Simulation summary

Q: What does scalar-relativistic MP2 give for a pair of neutral Li and Ge atoms in vacuum (lowest state found, referenced to the free atoms) (remark: not checked against measurements)?
A: The interaction energy at a separation of 0.3 Å is 794.2 eV, the interaction energy at a separation of 0.35 Å is 552.1 eV, the interaction energy at a separation of 0.4 Å is 401.4 eV, the interaction energy at a separation of 0.45 Å is 300.4 eV, the interaction energy at a separation of 0.5 Å is 227.9 eV and the interaction energy at a separation of 0.6 Å is 132.8 eV.

Q: What does scalar-relativistic LDA give for a pair of neutral Co and Y atoms in vacuum (lowest state found, referenced to the free atoms) (remark: not checked against measurements)?
A: The interaction energy at a separation of 0.25 Å is 10680.5 eV, the interaction energy at a separation of 0.3 Å is 6996.9 eV, the interaction energy at a separation of 0.35 Å is 4642.3 eV, the interaction energy at a separation of 0.4 Å is 3224.2 eV, the interaction energy at a separation of 0.45 Å is 2310.7 eV and the interaction energy at a separation of 0.5 Å is 1682.3 eV.

Q: What does scalar-relativistic CCSD(T) give for a pair of neutral N and Cd atoms in vacuum (lowest state found, referenced to the free atoms) (remark: not checked against measurements)?
A: The interaction energy at a separation of 0.45 Å is 945.2 eV, the interaction energy at a separation of 0.5 Å is 701.3 eV, the interaction energy at a separation of 0.6 Å is 387.6 eV, the interaction energy at a separation of 0.7 Å is 221.1 eV, the interaction energy at a separation of 0.8 Å is 132.0 eV and the interaction energy at a separation of 0.9 Å is 81.72 eV.

Q: What does scalar-relativistic r2SCAN give for a pair of neutral Mg and Rb atoms in vacuum (lowest state found, referenced to the free atoms) (remark: not checked against measurements)?
A: The interaction energy at a separation of 1.8 Å is 7.540 eV, the interaction energy at a separation of 2 Å is 4.625 eV, the interaction energy at a separation of 2.2 Å is 2.983 eV, the interaction energy at a separation of 2.4 Å is 1.972 eV, the interaction energy at a separation of 2.6 Å is 1.320 eV and the interaction energy at a separation of 2.8 Å is 0.797 eV.

Q: What does scalar-relativistic ωB97M-V give for a pair of neutral Ca and Tl atoms in vacuum (lowest state found, referenced to the free atoms) (remark: not checked against measurements)?
A: The interaction energy at a separation of 0.3 Å is 9237.3 eV, the interaction energy at a separation of 0.35 Å is 6216.4 eV, the interaction energy at a separation of 0.4 Å is 4291.9 eV, the interaction energy at a separation of 0.45 Å is 3041.2 eV, the interaction energy at a separation of 0.5 Å is 2218.4 eV and the interaction energy at a separation of 0.6 Å is 1259.4 eV.

Task: estimate the scalar-relativistic PBE0 result for a pair of neutral Ti and Pt atoms in vacuum (lowest state found, referenced to the free atoms) (remark: not checked against measurements; lacks spin-orbit coupling, which matters here).
Answer: interaction energy at a separation of 1.6 Å 2.644 eV, interaction energy at a separation of 1.8 Å -2.398 eV and interaction energy at a separation of 2 Å -3.961 eV

Task: estimate the scalar-relativistic CCSD(T) result for an isolated pair of neutral Li and Pd atoms (lowest electronic state found, relative to the separate atoms) (remark: not checked against measurements).
Answer: interaction energy at a separation of 0.35 Å 818.1 eV, interaction energy at a separation of 0.4 Å 572.3 eV, interaction energy at a separation of 0.45 Å 409.4 eV, interaction energy at a separation of 0.5 Å 299.6 eV, interaction energy at a separation of 0.6 Å 170.2 eV and interaction energy at a separation of 0.7 Å 102.0 eV

Task: estimate the scalar-relativistic CCSD(T) result for a pair of neutral Pd and Ta atoms in vacuum (lowest state found, referenced to the free atoms) (remark: not checked against measurements).
Answer: interaction energy at a separation of 0.4 Å 7576.1 eV, interaction energy at a separation of 0.45 Å 5243.8 eV, interaction energy at a separation of 0.5 Å 3687.4 eV, interaction energy at a separation of 0.6 Å 1970.3 eV, interaction energy at a separation of 0.7 Å 1121.1 eV and interaction energy at a separation of 0.8 Å 650.4 eV

Q: What does scalar-relativistic LDA give for an isolated pair of neutral Ca and Cu atoms (lowest electronic state found, relative to the separate atoms) (remark: not checked against measurements)?
A: The interaction energy at a separation of 0.2 Å is 10766.9 eV, the interaction energy at a separation of 0.25 Å is 6587.2 eV, the interaction energy at a separation of 0.3 Å is 4226.0 eV, the interaction energy at a separation of 0.35 Å is 2850.5 eV, the interaction energy at a separation of 0.4 Å is 2015.8 eV and the interaction energy at a separation of 0.45 Å is 1473.9 eV.

Q: What does scalar-relativistic r2SCAN give for a pair of neutral Fe and Cu atoms in vacuum (lowest state found, referenced to the free atoms) (remark: not checked against measurements)?
A: The interaction energy at a separation of 1.2 Å is 28.68 eV, the interaction energy at a separation of 1.3 Å is 17.68 eV, the interaction energy at a separation of 1.4 Å is 10.35 eV, the interaction energy at a separation of 1.5 Å is 5.783 eV, the interaction energy at a separation of 1.6 Å is 2.878 eV and the interaction energy at a separation of 1.8 Å is -0.178 eV.

Task: estimate the scalar-relativistic MP2 result for an isolated pair of neutral Nb and La atoms (lowest electronic state found, relative to the separate atoms) (remark: not checked against measurements).
Answer: interaction energy at a separation of 1.4 Å 44.37 eV and interaction energy at a separation of 1.5 Å 26.49 eV

Q: What does scalar-relativistic r2SCAN give for a pair of neutral B and Ga atoms in vacuum (lowest state found, referenced to the free atoms) (remark: not checked against measurements)?
A: The interaction energy at a separation of 1.4 Å is 3.134 eV, the interaction energy at a separation of 1.5 Å is 0.914 eV, the interaction energy at a separation of 1.6 Å is -0.520 eV and the interaction energy at a separation of 1.8 Å is -1.897 eV.

Q: What does scalar-relativistic MP2 give for a pair of neutral K and W atoms in vacuum (lowest state found, referenced to the free atoms) (remark: not checked against measurements; lacks spin-orbit coupling, which matters here; less sure, as one determinant describes the pair poorly)?
A: The interaction energy at a separation of 2.2 Å is 1.315 eV, the interaction energy at a separation of 2.4 Å is 0.375 eV, the interaction energy at a separation of 2.6 Å is -0.208 eV and the interaction energy at a separation of 2.8 Å is -0.529 eV.

Q: What does scalar-relativistic ωB97M-V give for a pair of neutral Sr and Lu atoms in vacuum (lowest state found, referenced to the free atoms) (remark: not checked against measurements)?
A: The interaction energy at a separation of 1.4 Å is 45.04 eV, the interaction energy at a separation of 1.5 Å is 31.53 eV, the interaction energy at a separation of 1.6 Å is 22.27 eV, the interaction energy at a separation of 1.8 Å is 11.58 eV, the interaction energy at a separation of 2 Å is 6.215 eV and the interaction energy at a separation of 2.2 Å is 3.564 eV.

Task: estimate the scalar-relativistic MP2 result for an isolated pair of neutral Al and Ni atoms (lowest electronic state found, relative to the separate atoms) (remark: not checked against measurements; less sure, as one determinant describes the pair poorly).
Answer: interaction energy at a separation of 0.9 Å 86.46 eV

Q: What does scalar-relativistic LDA give for a pair of neutral Nb and Rh atoms in vacuum (lowest state found, referenced to the free atoms) (remark: not checked against measurements)?
A: The interaction energy at a separation of 1.3 Å is 33.84 eV, the interaction energy at a separation of 1.4 Å is 16.89 eV, the interaction energy at a separation of 1.5 Å is 6.476 eV, the interaction energy at a separation of 1.6 Å is 0.210 eV, the interaction energy at a separation of 1.8 Å is -5.458 eV and the interaction energy at a separation of 2 Å is -6.772 eV.

Task: estimate the scalar-relativistic Hartree-Fock result for a pair of neutral Si and Pt atoms in vacuum (lowest state found, referenced to the free atoms) (remark: not checked against measurements; lacks spin-orbit coupling, which matters here).
Answer: interaction energy at a separation of 1.5 Å 9.230 eV, interaction energy at a separation of 1.6 Å 4.422 eV, interaction energy at a separation of 1.8 Å -0.308 eV and interaction energy at a separation of 2 Å -1.639 eV

Task: estimate the scalar-relativistic CCSD(T) result for a pair of neutral Ar and Y atoms in vacuum (lowest state found, referenced to the free atoms) (remark: not checked against measurements).
Answer: interaction energy at a separation of 0.35 Å 3519.0 eV, interaction energy at a separation of 0.4 Å 2518.7 eV, interaction energy at a separation of 0.45 Å 1789.6 eV, interaction energy at a separation of 0.5 Å 1306.0 eV, interaction energy at a separation of 0.6 Å 757.8 eV and interaction energy at a separation of 0.7 Å 478.5 eV

Task: estimate the scalar-relativistic MP2 result for a pair of neutral Li and Sc atoms in vacuum (lowest state found, referenced to the free atoms) (remark: not checked against measurements).
Answer: interaction energy at a separation of 0.7 Å 76.31 eV, interaction energy at a separation of 0.8 Å 50.62 eV, interaction energy at a separation of 0.9 Å 33.29 eV, interaction energy at a separation of 1 Å 21.83 eV, interaction energy at a separation of 1.1 Å 14.46 eV and interaction energy at a separation of 1.2 Å 9.796 eV

Task: estimate the scalar-relativistic PBE0 result for a pair of neutral Be and Ru atoms in vacuum (lowest state found, referenced to the free atoms) (remark: not checked against measurements).
Answer: interaction energy at a separation of 0.4 Å 724.8 eV, interaction energy at a separation of 0.45 Å 520.6 eV, interaction energy at a separation of 0.5 Å 382.8 eV, interaction energy at a separation of 0.6 Å 219.1 eV, interaction energy at a separation of 0.7 Å 130.3 eV and interaction energy at a separation of 0.8 Å 77.74 eV

Task: estimate the scalar-relativistic PBE0 result for a pair of neutral Au and Pb atoms in vacuum (lowest state found, referenced to the free atoms) (remark: not checked against measurements).
Answer: interaction energy at a separation of 0.45 Å 8365.0 eV, interaction energy at a separation of 0.5 Å 5834.1 eV, interaction energy at a separation of 0.6 Å 3087.4 eV, interaction energy at a separation of 0.7 Å 1755.7 eV, interaction energy at a separation of 0.8 Å 1039.4 eV and interaction energy at a separation of 0.9 Å 636.8 eV

Task: estimate the scalar-relativistic PBE0 result for a pair of neutral K and Ge atoms in vacuum (lowest state found, referenced to the free atoms) (remark: not checked against measurements).
Answer: interaction energy at a separation of 1.8 Å 5.094 eV, interaction energy at a separation of 2 Å 2.459 eV, interaction energy at a separation of 2.2 Å 0.675 eV, interaction energy at a separation of 2.4 Å -0.489 eV and interaction energy at a separation of 2.6 Å -1.117 eV

Task: estimate the scalar-relativistic r2SCAN result for a pair of neutral Li and F atoms in vacuum (lowest state found, referenced to the free atoms) (remark: not checked against measurements).
Answer: interaction energy at a separation of 0.05 Å 5698.4 eV, interaction energy at a separation of 0.07 Å 3666.8 eV, interaction energy at a separation of 0.1 Å 2222.4 eV, interaction energy at a separation of 0.125 Å 1582.4 eV, interaction energy at a separation of 0.15 Å 1172.3 eV and interaction energy at a separation of 0.2 Å 690.5 eV

Task: estimate the scalar-relativistic ωB97M-V result for a pair of neutral Mo and Tl atoms in vacuum (lowest state found, referenced to the free atoms) (remark: not checked against measurements).
Answer: interaction energy at a separation of 0.4 Å 7771.6 eV, interaction energy at a separation of 0.45 Å 5423.6 eV, interaction energy at a separation of 0.5 Å 3879.2 eV, interaction energy at a separation of 0.6 Å 2137.9 eV, interaction energy at a separation of 0.7 Å 1248.2 eV and interaction energy at a separation of 0.8 Å 742.0 eV

Task: estimate the scalar-relativistic MP2 result for a pair of neutral Sc and Ru atoms in vacuum (lowest state found, referenced to the free atoms) (remark: not checked against measurements; far from CCSD(T), as second order isn't enough).
Answer: interaction energy at a separation of 1.3 Å 15.31 eV and interaction energy at a separation of 1.4 Å 5.222 eV

Task: estimate the scalar-relativistic MP2 result for a pair of neutral Ni and Sn atoms in vacuum (lowest state found, referenced to the free atoms) (remark: not checked against measurements; far from CCSD(T), as second order isn't enough).
Answer: interaction energy at a separation of 1.5 Å 11.64 eV, interaction energy at a separation of 1.6 Å 5.191 eV, interaction energy at a separation of 1.8 Å -1.705 eV and interaction energy at a separation of 2 Å -4.407 eV

Task: estimate the scalar-relativistic LDA result for a pair of neutral C and Ge atoms in vacuum (lowest state found, referenced to the free atoms) (remark: not checked against measurements).
Answer: interaction energy at a separation of 1.5 Å -3.334 eV

Task: estimate the scalar-relativistic PBE0 result for a pair of neutral S and Sn atoms in vacuum (lowest state found, referenced to the free atoms) (remark: not checked against measurements).
Answer: interaction energy at a separation of 2 Å -4.313 eV

Q: What does scalar-relativistic CCSD(T) give for a pair of neutral B and Re atoms in vacuum (lowest state found, referenced to the free atoms) (remark: not checked against measurements)?
A: The interaction energy at a separation of 0.2 Å is 5995.7 eV, the interaction energy at a separation of 0.25 Å is 3651.1 eV, the interaction energy at a separation of 0.3 Å is 2385.3 eV, the interaction energy at a separation of 0.35 Å is 1618.6 eV, the interaction energy at a separation of 0.4 Å is 1125.0 eV and the interaction energy at a separation of 0.45 Å is 800.6 eV.

Task: estimate the scalar-relativistic ωB97M-V result for a pair of neutral Mo and Pt atoms in vacuum (lowest state found, referenced to the free atoms) (remark: not checked against measurements; lacks spin-orbit coupling, which matters here).
Answer: interaction energy at a separation of 1.8 Å 2.165 eV, interaction energy at a separation of 2 Å -1.243 eV and interaction energy at a separation of 2.2 Å -2.207 eV

Q: What does scalar-relativistic LDA give for a pair of neutral Ca and Os atoms in vacuum (lowest state found, referenced to the free atoms) (remark: not checked against measurements)?
A: The interaction energy at a separation of 0.7 Å is 636.5 eV, the interaction energy at a separation of 0.8 Å is 370.7 eV and the interaction energy at a separation of 0.9 Å is 218.9 eV.

Task: estimate the scalar-relativistic Hartree-Fock result for an isolated pair of neutral I and Re atoms (lowest electronic state found, relative to the separate atoms) (remark: not checked against measurements; lacks spin-orbit coupling, which matters here).
Answer: interaction energy at a separation of 1.2 Å 142.5 eV, interaction energy at a separation of 1.3 Å 97.00 eV, interaction energy at a separation of 1.4 Å 65.83 eV, interaction energy at a separation of 1.5 Å 44.14 eV, interaction energy at a separation of 1.6 Å 29.26 eV and interaction energy at a separation of 1.8 Å 12.44 eV